Computed values

- InGaZnO4 quenched into the amorphous state at 3 K ps⁻¹, O atom (neighbours Zn at 1.86 Å (which has 4 O), In at 2.06 Å (6 O), In at 2.09 Å (6 O)), no defects, quench #1, broadening = 1 eV, energy calibrated to expt. ZnO peak: r²SCAN with half a core hole (remark: such values missed their lab check; a learned potential made the glass) rising-edge energy at 0.25 Mb in the O K-edge absorption spectrum 531.55 eV, O K-edge absorption centroid position in the 528–548 eV window 538.88 eV, X-ray absorption peak energy E_p (O K edge, 1st of 4 peaks) 533.6 eV, absorption peak position E_peak at the O K edge (peak 2 of 4) 539.5 eV, energy of the 3rd of 4 peaks in the O K-edge XAS spectrum 542.3 eV, O K-edge NEXAFS peak position (4th of 4) 544.6 eV